Within PBEsol, Pd2InAl [Fm-3m] is found to have a density of electronic states g(E) within roughly 0.2 eV on either side of the Fermi level of 0.321 states/eV per atom, a Fermi-surface average of v_F of 10.64 10⁵ m/s, a Hill shear modulus of 30.60 GPa, a Young's modulus (Voigt–Reuss–Hill average) of 86.10 GPa, a stiffness matrix element C11 of 176.8 GPa and a stiffness matrix element C12 of 142.8 GPa.